Calculated properties

vacant O site near the boundary between non-crystalline La2O3 and non-crystalline HfO2, 0.5 Å into the amorphous HfO2 from interface 1, total charge 0, reaction: the O vacancy + H2 → 2 H on its cations by r2SCAN meta-GGA (remark: one path at one site in one model; may include a change elsewhere in the stack; a lower spin state wasn't relaxed; not checked against measurements) => transition-state energy, ETS, with the bare neutral site and H2 in the gas phase as the energy zero 1.55 eV
near-interface Zn-O bond in amorphous Al2O3/ZnO(11-20), 0.1 Å into the ZnO from interface 1, total charge 0, reaction: Zn-O + H2 → Zn-H + H-O by r²SCAN+rVV10 (remark: one path at one site in one model; not checked against measurements) => transition-state energy, ETS, with the bare neutral site and H2 in the gas phase as the energy zero 2.34 eV, final-state energy on the reaction path, measured from the unreacted neutral site and isolated H2 1.93 eV